We ran r2SCAN+rVV10 on C12H12FNO3 in P-1 and found that its elastic constant (C24) is 0.9 GPa, its elastic constant (C25) is 2.0 GPa, its elastic constant (C26) is 0.3 GPa, its elastic constant (C34) is 10.8 GPa, its elastic constant (C35) is 4.3 GPa and its elastic constant (C36) is 3.0 GPa.
When BaMn2O3 in Immm is calculated with r2SCAN+U, the mean Bader basin volume (Ba) is 22.3 Å³, the mean Bader basin volume (Mn) is 10.8 Å³ and the mean Bader basin volume (O) is 13.8 Å³.